First-principles data

Crystal & System & Functional & Remark & Mean initial-state chemical shift in O 1s binding energy with respect to the same sites in the defect-free host [eV] \\
\hline
a-InZnO (In:Zn = 5:1) & 17 O atoms (those within 4 Å of the defect) at an O vacancy with one H 2.3 Å away (charge -1; as H on metal; the missing O was bonded to 1 In and 2 Zn; the metals nearest to the vacant site are Zn at 1.5 Å, Zn at 1.6 Å, In at 1.8 Å, In at 3.0 Å and In at 3.7 Å) & r2SCAN & not checked against measurements; a learned potential made the glass; it may ionize in a larger cell; metals trap two of the electrons, and in HSE06 such forms are almost never as stable as charge +1; without the cell's charged background, about 0.2 eV higher per unit of positive charge & -0.12 \\
a-GaZnO (Ga:Zn = 1:2) & 11 O atoms (those within 4 Å of the defect) at an O vacancy (charge +2; the missing O was bonded to 1 Ga and 2 Zn; nearest metals Zn at 1.9 Å, Ga at 2.2 Å, Zn at 2.6 Å, Ga at 3.2 Å and Ga at 3.9 Å) & r2SCAN & not checked against measurements; a learned potential made the glass; includes a lasting rearrangement of the glass; without the cell's charged background, about 0.2 eV higher per unit of positive charge & 0.30 \\
a-GaZnO (Ga:Zn = 5:1) & 12 O atoms (those within 4 Å of the defect) at an O vacancy (charge +2; the missing O was bonded to 3 Ga; nearest metals Ga at 1.6 Å, Ga at 2.2 Å, Ga at 2.6 Å, Ga at 3.3 Å and Ga at 3.4 Å) & r2SCAN & not checked against measurements; a learned potential made the glass; includes a lasting rearrangement of the glass; without the cell's charged background, about 0.2 eV higher per unit of positive charge & -0.03 \\